Compound & Case & Functional & Remark & Result \\
\hline
CH3 adsorbed on Rh(100) & - & RPBE//rev-vdW-DF2 & the same calculation in rev-vdW-DF2 missed its lab check on binding energies & harmonic free energy of adsorption at 10 Pa (200 °C) -0.39 eV; harmonic free energy of adsorption at 10 Pa (300 °C) -0.15 eV; harmonic free energy of adsorption at 10 Pa (400 °C) 0.09 eV \\
Al(C2H5)2(dmap) adsorbed on Al-terminated NiAl(100) & dmap: 1-dimethylamino-2-propoxide & optB88-vdW//rev-vdW-DF2 & the same calculation in rev-vdW-DF2 missed its lab check on binding energies & harmonic free energy of adsorption at 10 Pa (200 °C) -0.89 eV; harmonic free energy of adsorption at 10 Pa (300 °C) -0.57 eV; harmonic free energy of adsorption at 10 Pa (400 °C) -0.26 eV \\
AlCl* on Al-terminated D0₂₃ (tI16) ZrAl$_{3}$(110) & - & rev-vdW-DF2 & this method missed its lab check on binding energies; some starts fell apart, so it may be short-lived & harmonic free energy of adsorption at 10 Pa (200 °C) -0.71 eV; harmonic free energy of adsorption at 10 Pa (300 °C) -0.48 eV; harmonic free energy of adsorption at 10 Pa (400 °C) -0.25 eV \\
O$_{2}$ adsorbed on Al/Cu-terminated η2-CuAl(001) (axes b < c < a) & - & r2SCAN+rVV10//rev-vdW-DF2 & the same calculation in rev-vdW-DF2 missed its lab check on binding energies; some starts fell apart, so it may be short-lived & harmonic free energy of adsorption at 10 Pa (200 °C) -2.11 eV; harmonic free energy of adsorption at 10 Pa (300 °C) -1.87 eV; harmonic free energy of adsorption at 10 Pa (400 °C) -1.63 eV \\
AlCpCl2 adsorbed on Al/Ru-terminated RuAl(110) & - & RPBE//rev-vdW-DF2 & the same calculation in rev-vdW-DF2 missed its lab check on binding energies; an adsorbate's ring lies on the surface, and has nearly left its metal & harmonic free energy of adsorption at 10 Pa (200 °C) -0.07 eV; harmonic free energy of adsorption at 10 Pa (300 °C) 0.23 eV; harmonic free energy of adsorption at 10 Pa (400 °C) 0.53 eV \\
AlH$_{2}$(Me-amd)(ads) on Cu(111) & Me-amd: N,N'-dimethylacetamidinate & r2SCAN+rVV10//rev-vdW-DF2 & the same calculation in rev-vdW-DF2 missed its lab check on binding energies; some starts fell apart, so it may be short-lived & harmonic free energy of adsorption at 10 Pa (200 °C) -0.19 eV; harmonic free energy of adsorption at 10 Pa (300 °C) 0.12 eV; harmonic free energy of adsorption at 10 Pa (400 °C) 0.43 eV \\
SiF$_{4}$ on Si-terminated Mo$_{5}$Si$_{3}$(110) & - & rev-vdW-DF2 & this method missed its lab check on binding energies & harmonic free energy of adsorption at 10 Pa (200 °C) 0.85 eV; harmonic free energy of adsorption at 10 Pa (300 °C) 1.06 eV; harmonic free energy of adsorption at 10 Pa (400 °C) 1.26 eV \\
CH$_{3}$CH(CH$_{3}$)NCHCH$_{3}$–NiSi(010) adsorption system (nickel/silicon surface termination, Miller indices in the b < a < c setting) & - & optB88-vdW//rev-vdW-DF2 & the same calculation in rev-vdW-DF2 missed its lab check on binding energies & harmonic free energy of adsorption at 10 Pa (200 °C) -0.74 eV; harmonic free energy of adsorption at 10 Pa (300 °C) -0.44 eV; harmonic free energy of adsorption at 10 Pa (400 °C) -0.14 eV \\
Pt(111) with adsorbed HCOOH & - & r2SCAN+rVV10//rev-vdW-DF2 & the same calculation in rev-vdW-DF2 missed its lab check on binding energies & harmonic free energy of adsorption at 10 Pa (200 °C) 0.37 eV; harmonic free energy of adsorption at 10 Pa (300 °C) 0.62 eV; harmonic free energy of adsorption at 10 Pa (400 °C) 0.86 eV \\
SiClF$_{3}$ bound to the Si-terminated (210) face of HfSi (unit cell with b < c < a) & - & r2SCAN+rVV10//rev-vdW-DF2 & the same calculation in rev-vdW-DF2 missed its lab check on binding energies & harmonic free energy of adsorption at 10 Pa (200 °C) 0.64 eV; harmonic free energy of adsorption at 10 Pa (300 °C) 0.87 eV; harmonic free energy of adsorption at 10 Pa (400 °C) 1.10 eV \\
C$_{2}$H$_{2}$ on the (101) face of Al/Cu-terminated θ-CuAl$_{2}$ & - & optB88-vdW//rev-vdW-DF2 & the same calculation in rev-vdW-DF2 missed its lab check on binding energies & harmonic free energy of adsorption at 10 Pa (200 °C) -0.76 eV; harmonic free energy of adsorption at 10 Pa (300 °C) -0.51 eV; harmonic free energy of adsorption at 10 Pa (400 °C) -0.25 eV \\
CH$_{3}$CH(CH$_{3}$)NH$_{2}$ on Al-terminated Ni$_{2}$Al$_{3}$(10$\bar{1}$1) & - & optB88-vdW//rev-vdW-DF2 & the same calculation in rev-vdW-DF2 missed its lab check on binding energies & harmonic free energy of adsorption at 10 Pa (200 °C) -0.10 eV; harmonic free energy of adsorption at 10 Pa (300 °C) 0.16 eV; harmonic free energy of adsorption at 10 Pa (400 °C) 0.41 eV \\
Al(Me-amd)(C$_{2}$H$_{5}$)$_{2}$ adsorbed on Al/Ir-terminated IrAl(110) & Me-amd: N,N'-dimethylacetamidinate & optB88-vdW//rev-vdW-DF2 & the same calculation in rev-vdW-DF2 missed its lab check on binding energies & harmonic free energy of adsorption at 10 Pa (300 °C) -0.03 eV; harmonic free energy of adsorption at 10 Pa (400 °C) 0.33 eV \\